PET-OMat-S+D3(BJ) (machine-learned potential) gives Sc substituting for W (site 1 of 4) in WSeTe (P3m1) (1 in 12) a ΔE$_{sub}$ of -1.6 eV.